- thermal ALD of ZrAl3 on Al-terminated D023-ZrAl3(110) from Zr(CH3O)(MeCp)2(CH3), then Al(CH3)3, then H2, doses: 10 Pa for 2 s then 100 Pa for 10 s then 100 Pa for 10 s, with 5 s purges: a mean-field microkinetic model on r²SCAN+rVV10//rev-vdW-DF2 (worse than guessing on published processes) (remark: this model missed its lab check; the model has no sink for the precursor's carbon, so any that stays limits growth; the cycles deposit an excess of the co-reactant's metal, with solid C favoured; the co-reactant alone keeps depositing its own metal) net Al deposition per ALD cycle at 400 °C 67 atoms/nm², net Zr deposition per ALD cycle at 400 °C 0.00 atoms/nm²